Simulation summary

Within DFT-r2SCAN, monoclinic SrPdAl11 (space group #12) is found to have a Pd 4d electron count per atom (filled states) of 9.3, an occupied Pd 4d band center relative to the Fermi level of -4.57 eV, an Al 3p electron count per atom (filled states) of 2.2 and an occupied Al 3p band center relative to the Fermi level of -4.17 eV.

Within DFT-r2SCAN, Y3RhIn5 (space group P-62m) is found to have an Y 4d electron count per atom (filled states) of 2.0, an occupied Y 4d band center relative to the Fermi level of -1.88 eV, a Rh 4d electron count per atom (filled states) of 8.4, an occupied Rh 4d band center relative to the Fermi level of -2.12 eV, an In 5s electron count per atom (filled states) of 1.0 and an occupied In 5s band center relative to the Fermi level of -6.04 eV.